Calculated properties

When TaTi₂InB [P4/mmm] is calculated with PET-OMat-S (machine-learned potential), the bulk modulus is 143 GPa.
We ran GGA-PBEsol on BaHgSe₂ [Amm2] and found that its bulk modulus is 35 GPa.
We ran GGA-PBEsol on MgCrO₄ [P2₁/c] and found that its bulk modulus is 9 GPa.
When Na2TlCl3 [Immm] is calculated with HSE, the bulk modulus is 21 GPa.
We ran GGA-PBEsol on TiN [P63/mmc] and found that its bulk modulus is 241 GPa. Experimentally, TiN (cubic, Fm-3m) has a bulk modulus of 325 GPa.
When NbWMo₂Se₈ [Pmm2] is calculated with rVV10, the bulk modulus is 50 GPa.
When CsLaS₂O₈ [P-3m1] is calculated with GGA-PBEsol, the bulk modulus is 21 GPa.
When MgPb₂HgTe₄ [P2/m] is calculated with GGA-PBEsol, the bulk modulus is 48 GPa.
When Sr₂Mn₂OTe₂F₂ [I4/mmm] is calculated with SevenNet-l3i5 (machine-learned potential), the bulk modulus is 61 GPa.
We ran SevenNet-0 (machine-learned potential) on Al₂B₂AsBi₃ [C2] and found that its bulk modulus is 67 GPa.
We ran HSE03 on Rb₃CuI₂ [Immm] and found that its bulk modulus is 9 GPa.
We ran PET-MAD-S 1.6+D3(BJ) (machine-learned potential) on InGa4P5 [R3m] and found that its bulk modulus is 78 GPa.